Computed values

GaN, Rh atom occupying a Ga lattice site, charge +1, spin 1/2, about C1 symmetry, nucleus: Rh with 4 N at 1.95 to 2.00 Å, part of the defect and with the most spin
functional: r2SCAN on HSE06 geometries
remark: transition-metal guests' couplings missed their lab check; the orbital term is left out, and may be large
¹⁰³Rh isotropic hyperfine parameter a: 42.2 MHz
anisotropic ¹⁰³Rh hyperfine constant b (A∥ = a + 2b): 18.4 MHz

MoCl4 on a tetragonal MoSi2(110) surface terminated by both Mo and Si atoms
functional: detailed balance with unit sticking on optB88-vdW//rev-vdW-DF2
remark: the same calculation in rev-vdW-DF2 missed its lab check on binding energies
log10 of the thermal desorption rate constant k_des in s⁻¹ at 200 °C: -33.7
log10 of the thermal desorption rate constant k_des in s⁻¹ at 300 °C: -24.6
log10 of the thermal desorption rate constant k_des in s⁻¹ at 400 °C: -18.3

Hf migration in bulk fcc Rh
functional: RPBE
remark: the same calculation in r2SCAN missed its lab check
vacancy-mediated migration barrier of substitutional Hf on Rh sites, as an Hf–vacancy pair: 1.71 eV

Si(100)-(2×1) with the dangling bond of every dimer atom saturated by one Cl, O atom (in CH2O; bonded to C, and to Si of the surface) of reacted HCHO (inserted into a surface Si-Si bond), θ = 0.85 nm⁻²
functional: r2SCAN+rVV10
remark: other products may be lower
O–C bond length: 1.43 Å
length of the O-Si bond to the substrate: 1.64 Å
z coordinate relative to the highest non-hydrogen atom of the slab without adsorbate: -1.1 Å

H-terminated 4H-SiC(000-1) (one H per top C) with 1.0 H per nm² replaced by Cl, reaction H(surface) + 1/2 Cl2(g) → Cl(surface) + 1/2 H2(g), lateral cell area of 0.98 nm²
functional: rev-vdW-DF2//r2SCAN+rVV10
remark: r2SCAN+rVV10 missed its lab check on metals; on the hexagonally stacked one of this polytype's two terraces
mean reaction energy between zero coverage and this coverage: -0.29 eV

a-In–Ga–Zn–O with cation ratio In:Ga:Zn = 3:2:1, Ga atom (with a share of the trapped electrons; neighbours O at 1.84, 1.93 and 2.01 Å; nearest metal Zn at 2.39 Å; 1.67 Å from the defect) at an O vacancy with one H 3.5 Å away (charge -1; as H on metal; the missing O was bonded to 1 Ga and 3 Zn; the metals nearest to the vacant site are Zn at 1.5 Å, Ga at 1.7 Å, Zn at 2.0 Å, In at 3.3 Å and Ga at 3.5 Å)
functional: HSE06 ΔSCF on r2SCAN geometries
remark: not checked against measurements; a learned potential made the glass; metals trap two of the electrons, and in HSE06 such forms are almost never as stable as charge +1; without the cell's charged background, about 0.2 eV higher per unit of positive charge
Ga 2p BE shift vs. mean Ga BE of the defect-free film: -0.37 eV

lone Nb adatom at a square-microfaceted A step on Ru(0001)
functional: transition-state theory on PBEsol
remark: the same calculation in r2SCAN+rVV10 missed its lab check on barriers
k_terrace per path for hopping (T = 25 °C): 27000 s⁻¹
k_terrace per path for hopping (T = 100 °C): 1.1e+06 s⁻¹
k_terrace per path for hopping (T = 250 °C): 7.5e+07 s⁻¹
k_terrace per path for hopping (T = 400 °C): 7.8e+08 s⁻¹

gaseous SO2Br2, name: dibromodioxosulfur
functional: binary-encounter-Bethe (BEB) theory on G0W0 levels//ωB97X-D3(BJ)
remark: not checked against measurements
electron energy at the ionization cross section maximum: 76 eV